Calculated properties

When the (110) surface of MgWRh2 (P4/mmm) (8.1 Å film) is calculated with PBEsol, the density of states within about 0.2 eV of the Fermi level is 0.763 states/eV per atom.
We ran PBEsol on the (10-10) face of rhombohedral Sc4RhCu2Ga (R-3m) (6.6 Å thick film) and found that its computed band gap is 0.00 eV.
We ran TM on a neutral aluminum self-interstitial (Al_i) in rhombohedral ordered In0.375Al0.625P (R3m) (supercell size: 48 atoms, reference: pure elements) (remark: doubtful: it includes the strain energy of another functional's geometry) and found that its formation energy is 2.93 eV.
When the (100) surface of LuCuAs2 (P4/nmm) (3.8 Å film) is calculated with r2SCAN, the mean distance to the nearest neighbour is 2.550 Å, the distance between the film's outermost nuclei is 3.345 Å and the shortest distance between two atoms is 2.444 Å.
We ran r2SCAN on YAgSe2 (P-3m1) and found that its volume is 24.1 Å³/atom.
When a 2D slab of monoclinic Hf2Sn3S9Se (Cm) (1 monolayer) is calculated with r2SCAN+D3(BJ), the cleavage energy is 0.29 J/m2.
When a neutral magnesium self-interstitial (Mg_i) in hexagonal Mg3Ga (P-6m2) (supercell of 48 atoms) is calculated with HSE06, the density of states within about 0.4 eV of the Fermi level is 0.339 states/eV per atom.
When rhombohedral Ti2RhC (R-3m) is calculated with r2SCAN+SOC (remark: doubtful: it includes the strain energy of another functional's geometry), the formation energy is -0.84 eV/atom.